{"compound": "trigonal PbSrK2Ge2O7", "space_group": "P3, #143", "method": "r²SCAN", "electron effective mass [electron masses]": 3.31}
{"compound": "Rb2TiBr2Cl4", "space_group": "I4/mmm", "method": "TASK", "remark": "doubtful", "electron effective mass [electron masses]": 3.74}
{"compound": "orthorhombic MgCaS2", "space_group": "Cmcm, #63", "method": "WC", "electron effective mass [electron masses]": 0.57}
{"compound": "Mg2CdHg2Te5", "space_group": "C222", "method": "r2SCAN+D4", "electron effective mass [electron masses]": 0.10}
{"compound": "triclinic SnGe2C3Si2", "space_group": "P1, #1", "method": "r²SCAN", "remark": "doubtful: the gap is so narrow that the bands may be inverted", "electron effective mass [electron masses]": 0.23}
{"compound": "Ca4BiTe2Br", "space_group": "Cccm", "method": "GGA-PBEsol", "remark": "doubtful: the gap is so narrow that the bands may be inverted", "electron effective mass [electron masses]": 0.25}
{"compound": "monoclinic Li2B2Se3S", "space_group": "C2, #5", "method": "r²SCAN", "electron effective mass [electron masses]": 0.41}
{"compound": "RbIBr2", "space_group": "C2/m", "method": "PBEsol+D3(BJ)", "electron effective mass [electron masses]": 0.72}
{"compound": "Na2PtTe2", "space_group": "Cmc21", "method": "GGA-PBEsol", "electron effective mass [electron masses]": 0.45}
{"compound": "orthorhombic PdCs2Te2", "space_group": "Pbam, #55", "method": "r2SCAN+D3(BJ)", "electron effective mass [electron masses]": 0.65}
{"compound": "trigonal GaInSe2", "space_group": "P3m1, #156", "system": "2D form, 1L", "method": "rev-vdW-DF2", "electron effective mass [electron masses]": 0.16}
{"compound": "monoclinic Be2CdSeS2", "space_group": "Cc, #9", "method": "MS0", "electron effective mass [electron masses]": 0.44}
{"compound": "Pb2Sn2Te3Se", "space_group": "Cm", "method": "SOGGA11", "electron effective mass [electron masses]": 0.19}
{"compound": "In2GaPAs2", "space_group": "Pm", "method": "r²SCAN", "electron effective mass [electron masses]": 0.04}
{"compound": "orthorhombic HgCd2O3", "space_group": "Imm2, #44", "method": "HSE", "electron effective mass [electron masses]": 0.06}
{"compound": "triclinic Nb2MgCa3N6", "space_group": "P1, #1", "method": "TPSS", "electron effective mass [electron masses]": 0.80}
{"compound": "tetragonal Pb3BaSe3S", "space_group": "I4/mmm, #139", "method": "GGA-PBEsol", "electron effective mass [electron masses]": 0.16}
{"compound": "orthorhombic Sc2S2Se", "space_group": "Immm, #71", "method": "r²SCAN", "electron effective mass [electron masses]": 0.49}
{"compound": "H3CdSI3", "space_group": "P1", "system": "sheet, 4 layers", "method": "r2SCAN+D3(BJ)", "electron effective mass [electron masses]": 0.41}
{"compound": "orthorhombic Hf2Bi4Cu4O8SeS3", "space_group": "Amm2, #38", "method": "r²SCAN", "electron effective mass [electron masses]": 0.27}
{"compound": "monoclinic HgCdMg2SeTe3", "space_group": "Pm, #6", "method": "GGA-PBEsol", "electron effective mass [electron masses]": 0.11}
{"compound": "triclinic Zn3MgGe2Si2O12", "space_group": "P1, #1", "method": "vdW-DF-C09", "electron effective mass [electron masses]": 0.37}
{"compound": "cubic Zn3BeS4", "space_group": "P-43m, #215", "method": "SCAN+rVV10", "electron effective mass [electron masses]": 0.26}
{"compound": "monoclinic Mo2S2SeTe", "space_group": "Cm, #8", "system": "2D form, number of layers: 2", "method": "DFT-LDA", "electron effective mass [electron masses]": 0.55}
{"compound": "rhombohedral Ca3Ba3AsP5", "space_group": "R3, #146", "method": "optB88-vdW", "remark": "doubtful: the gap is so narrow that the bands may be inverted", "electron effective mass [electron masses]": 0.27}
{"compound": "rhombohedral Cd3BeTeSe3", "space_group": "R3m, #160", "method": "r²SCAN", "electron effective mass [electron masses]": 0.14}
{"compound": "rhombohedral SiP", "space_group": "R3m, #160", "system": "2D form, number of layers: 4", "method": "HSE12", "electron effective mass [electron masses]": 0.25}
{"compound": "Hf2Pt2GaBi", "space_group": "I-42d", "method": "GGA-PBEsol", "electron effective mass [electron masses]": 0.69}
{"compound": "triclinic ZnMg4STe2Se2", "space_group": "P1, #1", "method": "GGA-PBEsol", "electron effective mass [electron masses]": 0.17}
{"compound": "cubic SiO2", "space_group": "Fd-3m, #227", "method": "LAK", "electron effective mass [electron masses]": 0.61, "experiment": "SiO2 (amorphous): electron mass 0.5 m_e (film, tunnelling effective mass, thermally grown thin oxide, Fowler-Nordheim tunnelling)"}
{"compound": "rhombohedral Bi2PoSe2", "space_group": "R3m, #160", "method": "r2SCAN+rVV10", "electron effective mass [electron masses]": 0.15}
{"compound": "triclinic As2OS2", "space_group": "P1, #1", "system": "2D form, 1L", "method": "rVV10", "electron effective mass [electron masses]": 0.70}